Relaxed structures from a DFT study of the aqueous cleavage of the Ge-Ge bond of Ge(GeH3)(OH)2-GeH3 (a cluster model of germanium) by HF; no further explicit waters

They can include metastable forms and fragments. Learned potentials proposed many of the starting structures.

The reactants' complex (1 F, 3 Ge, 9 H and 2 O atoms, singlet), relaxed in B3LYP-D4 in a continuum of water:
15
pbc="F F F"
O -0.436 1.312 0.927
Ge 0.231 -0.007 -0.207
O 0.877 0.922 -1.638
Ge -1.78 -1.132 -1.003
Ge 2.052 -1.108 1.002
F -2.195 2.854 0.206
H 0.252 1.762 1.445
H 1.775 1.254 -1.481
H -2.532 -1.709 0.208
H -1.371 -2.268 -1.956
H -2.667 -0.115 -1.742
H 3.101 -0.051 1.39
H 2.686 -2.172 0.089
H 1.478 -1.773 2.265
H -1.471 2.231 0.495

The products' complex (1 F, 3 Ge, 9 H and 2 O atoms, singlet), relaxed in B3LYP-D4 in a continuum of water:
15
pbc="F F F"
O 0.748 1.997 0.534
Ge 1.418 0.339 0.601
O 3.081 0.752 1.123
Ge 1.078 -1.206 -1.264
Ge -2.728 0.176 0.101
F 0.691 -0.335 2.105
H -0.125 2.019 0.107
H 3.678 -0.013 1.096
H 0.057 -0.55 -2.199
H 2.447 -1.379 -1.935
H 0.561 -2.517 -0.665
H -1.795 -1.037 0.242
H -4.005 -0.235 -0.653
H -3.1 0.707 1.496
H -2.007 1.283 -0.691

An intermediate (1 F, 3 Ge, 9 H and 2 O atoms, singlet), relaxed in B3LYP-D4 in a continuum of water:
15
pbc="F F F"
O -1.705 0.701 1.485
Ge -0.642 0.863 0.057
O -1.658 1.118 -1.289
Ge 1.724 1.442 0.36
Ge -0.192 -2.52 0.377
F -0.737 1.567 -3.427
H -1.203 0.601 2.312
H -1.129 1.362 -2.455
H 2.401 1.004 -0.942
H 1.761 2.956 0.587
H 2.166 0.63 1.579
H 0.733 -3.265 -0.591
H -1.631 -3.042 0.375
H 0.395 -2.367 1.783
H -0.282 -1.048 -0.209
